Crystal, Symmetry, System, Method, Remark, Result, lab value
rutile-type iridium(IV) oxide, -, "neutral O vacancy defect (v(O)), 24-atom cell, O-rich", r2SCAN, -, energy of formation 3.69 eV, -
YLuTa₂O₈, "P2, no. 3", -, PBE, -, bulk modulus 74 GPa, -
6H-SiC, P63mc, "neutral C-on-Si antisite (site 1 of 3), 48-atom cell, C-rich", r2SCAN, doubtful: it includes the strain energy of another functional's geometry, energy of formation 3.43 eV, -
ordered Mg₁.₅Zn₀.₅In, "P-62m, no. 189", -, r2SCAN, -, average volume per atom 21.7 Å3/atom, -
SnGe₂, "P-3m1, no. 164", "(11-20) facet, 8.6 Å film, hydrogen-capped", LDA, doubtful: it includes the strain energy of another functional's geometry, surface energy referenced to the bulk and molecular H₂ 0.208 J/m^2, -
ordered MgS₀.₅Se₀.₅, "R3m, no. 160", "(11-20) facet, 6.2 Å film", HSE06@PBE, -, electron affinity χ 2.96 eV, -
BeZnSe₂, "I-42d, no. 122", "(110) facet, 3.9 Å film", PET-MAD-S 1.6 (machine-learned potential), -, γ_surf 0.40 J/m^2, -
yttrium hexaboride, "Pm-3m, no. 221", -, PBEsol, -, cell length a 4.077 angstrom, "a = 4.113 Å (cubic, CsCl type)"
potassium hexachloroniobate(V), "P2₁, no. 4", "Zr-for-Nb substitution (Zr(Nb)), 1 in 4", PBE+D3(BJ), -, cell length a 6.858 angstrom; cell length b 9.929 angstrom; length of lattice vector c 6.858 angstrom; average of the 6 shortest interatomic distances from the doping site 2.467 angstrom; relative change in mean atomic volume 0.603 %, -
Au3Bi, Pmmn, "(100) surface, 11.6 Å film", PBE, -, average nearest-neighbour interatomic distance 2.906 angstrom; z_max − z_min of the slab's atomic positions 9.284 angstrom, -
Sc2S2Se, I-4m2, -, PBEsol, without LO-TO splitting, top zone-centre optical mode 377 cm^-1, -
rock salt rubidium bromide, -, -, SCAN, -, calculated VBM–CBM gap 4.93 eV, band gap = 7.4 eV (rocksalt)
TiNbO₄, "Cmmm, no. 65", "(010) facet, 10.0 Å film", r2SCAN, -, γ_surf 0.70 J/m^2, -
ZnSiS3, Cc, "(010) surface, 22.2 Å film", PBE, -, electron affinity χ 4.23 eV, -
Sn₂SbCl, "R-3m, no. 166", "(11-20) facet, 9.0 Å film", PBE, -, average nearest-neighbour interatomic distance 2.871 angstrom; z_max − z_min of the slab's atomic positions 7.265 angstrom; minimum interatomic distance 2.779 angstrom, -
KRb2AgCr2O8, P-3m1, -, vdW-DF-cx, -, "E_mix (ref. K₃AgCr₂O₈ and Rb₃AgCr₂O₈, both P-3m1) 7.352 meV per atom", -
Sn₂SiGe₃, "P3m1, no. 156", "(11-20) facet, 4.2 Å film, hydrogen-capped", LDA, -, E_vac − E_VBM 4.86 eV, -
ZrSSe, "P3m1, no. 156", -, r2SCAN+D3(BJ), -, electron band mass 0.62 mₑ, -
In₂GaAs₂Sb, "Imm2, no. 44", -, HSE06+D3(BJ), -, calculated direct band gap 0.497 eV, -
SrCdSbF, "P4/nmm, no. 129", -, PBEsol, -, electron band mass 0.20 mₑ, -
sapphire (aluminium oxide), -, "Ti-for-Al substitution (Ti(Al)), 1 in 16", PBE+U, -, total spin moment per cell 1 μB; largest atomic spin magnetic moment 0.777 μB, -
TiAl2, Cmmm, "(010) surface, 18.1 Å film", RPBE, -, vacuum work function 3.88 eV, -
PbSi₂Ge₃, "I-4m2, no. 119", "(100) facet, 6.2 Å film", PET-OMAD-S (machine-learned potential), -, γ_surf 0.78 J/m^2, -
BaLaGaO₄, "I4mm, no. 107", "(100) facet, 4.0 Å film", CHGNet 0.3.0 (machine-learned potential), -, γ_surf 0.55 J/m^2, -